Simulation summary

HfFeZn2Ag2 (P-4m2), 2 + 2 superlattice
functional: AM05
DOS within ~0.4 eV of EF: 0.777 states/eV per atom
spin polarization ratio near the Fermi energy: -62.94 %
largest local spin magnetic moment μ_spin: 2.368 μB

Al3Ta2 (C2/m)
functional: LAK
DOS within ~0.4 eV of EF: 0.366 states/eV per atom

CCoIrMgRu (Pmmm), SL with (m, n) = (3, 3)
functional: HSE03
DOS within ~0.4 eV of EF: 0.380 states/eV per atom

Co2CuFe3Ir2 (P4mm), SL with (m, n) = (1, 1)
functional: DFT-r2SCAN
DOS within ~0.4 eV of EF: 0.546 states/eV per atom
spin polarization ratio near the Fermi energy: -16.06 %
largest local spin magnetic moment μ_spin: 3.125 μB

Co2GeLi (Fm-3m)
functional: HSE03
remark: doubtful: the average over energy may be far from the value at the Fermi level itself, and can even change the other way
DOS within ~0.4 eV of EF: 0.278 states/eV per atom

SSeTi2 (P-6m2), SL with (m, n) = (1, 1)
functional: WC
DOS within ~0.4 eV of EF: 0.388 states/eV per atom

PrCuO3 (R-3c)
functional: MS-PBEl
DOS within ~0.4 eV of EF: 0.879 states/eV per atom
spin polarization ratio near the Fermi energy: 66.82 %
largest local spin magnetic moment μ_spin: 1.645 μB

Si3Y (Cmcm)
functional: N12
DOS within ~0.4 eV of EF: 0.325 states/eV per atom

CoLaPt (Imma)
functional: DFT-r2SCAN
DOS within ~0.4 eV of EF: 0.723 states/eV per atom
spin polarization ratio near the Fermi energy: -24.98 %
largest local spin magnetic moment μ_spin: 1.532 μB

Ba2Ge4NiPtRu2 (P-4m2), SL with (m, n) = (1, 1)
functional: TM
DOS within ~0.4 eV of EF: 0.409 states/eV per atom

CoHf2Ni (Amm2)
functional: DFT-HSE06
DOS within ~0.4 eV of EF: 0.518 states/eV per atom

RhTa (P4/mmm)
functional: DFT (LDA)
DOS within ~0.4 eV of EF: 0.781 states/eV per atom

AlCoCuRu (P4mm)
functional: DFT-HSE06
DOS within ~0.4 eV of EF: 0.400 states/eV per atom
spin polarization ratio near the Fermi energy: -40.19 %
largest local spin magnetic moment μ_spin: 1.864 μB

AlGaO2Ti4 (P-3m1), SL with (m, n) = (2, 2)
functional: BEEF-vdW
DOS within ~0.4 eV of EF: 0.641 states/eV per atom

Ag2AlCo4Sn (P4/mmm), SL with (m, n) = (1, 1)
functional: PBEsol+SOC
DOS within ~0.4 eV of EF: 0.990 states/eV per atom
largest local spin magnetic moment μ_spin: 0.990 μB
magnitude of the largest atomic orbital magnetic moment: 0.063 μB

LaYC4 (P4/nmm), 2 + 2 superlattice
functional: DFT-r2SCAN
DOS within ~0.4 eV of EF: 0.270 states/eV per atom